First-principles data

Q: What does r²SCAN give for the (107) surface of Ce2NiGa10 [I4/mmm] (ending in Ga over 2 Ga)?
A: The E_vac − EF is 4.30 eV.